Formula	Symmetry	System	Theory	Remark	Result
Re	P63/mmc	O hopping between interstitial positions, along [001], where transport is fastest, 1 bar O2 atmosphere, treated as an ideal dilute solution without compound formation	r²SCAN + harmonic transition-state theory	this method missed its lab check on diffusivities; reaching this path from the most stable site may cost more	log10 of the permeability in atoms/(m s) (100 °C) 0.1; log10 of the permeability in atoms/(m s) (400 °C) 7.9; log10 of the permeability in atoms/(m s) (800 °C) 11.6
MoP	P-6m2	F hopping between interstitial positions, ∥ [001] (fastest axis), P_HF = P_H2 = 1 bar, dilute behavior assumed, formation of compound phases excluded	RPBE + harmonic transition-state theory on rescaled r²SCAN geometries and vibrations	not checked against measurements	log10 of the permeability in atoms/(m s) (100 °C) -65.7; log10 of the permeability in atoms/(m s) (400 °C) -28.3; log10 of the permeability in atoms/(m s) (800 °C) -10.9
ZrN	Fm-3m	He hopping between interstitial positions, at 1 bar He, assuming a dilute solution and no compound formation	PBEsol + harmonic transition-state theory on rescaled r²SCAN geometries and vibrations	not checked against measurements	log10 of the permeability in atoms/(m s) (100 °C) -52.6; log10 of the permeability in atoms/(m s) (400 °C) -22.0; log10 of the permeability in atoms/(m s) (800 °C) -7.8
TiB2	P6/mmm	Cl hopping between interstitial positions, fastest direction, in the (001) plane, at 1 bar Cl2, assuming a dilute solution and no compound formation	r²SCAN + harmonic transition-state theory	not checked against measurements; one hop wasn't confirmed by a DFT saddle, so a barrier may be higher	log10 of the permeability in atoms/(m s) (100 °C) -161.5; log10 of the permeability in atoms/(m s) (400 °C) -81.8; log10 of the permeability in atoms/(m s) (800 °C) -44.8
TaB2	P6/mmm	Cl migration by the interstitial mechanism, in the fastest direction, nearly isotropic, under 1 bar of Cl2, as if the solution stayed dilute and no compound formed	RPBE + harmonic transition-state theory on rescaled r²SCAN geometries and vibrations	not checked against measurements; the real crystal is probably full of vacancies, unlike this ideal one; the small cell strains the interstitial, raising its energy; the small cell strains the saddle, raising its energy	log10 of the permeability in atoms/(m s) (100 °C) -144.3; log10 of the permeability in atoms/(m s) (400 °C) -72.4; log10 of the permeability in atoms/(m s) (800 °C) -39.0
Ti2AlC	P63/mmc	F migration by the interstitial mechanism, in the fastest direction, within the (001) plane, under 1 bar each of HF and H2, as if the solution stayed dilute and no compound formed	PBEsol + harmonic transition-state theory on rescaled r²SCAN geometries and vibrations	not checked against measurements; one saddle of the network is mostly a move of host atoms, with an assumed prefactor	log10 of the permeability in atoms/(m s) (400 °C) 12.1; log10 of the permeability in atoms/(m s) (800 °C) 14.4